First-principles data

At the SevenNet-0 (machine-learned potential) level, rhombohedral Ag6TeS6 (R-3m) shows an energy of formation of 0.00 eV/atom.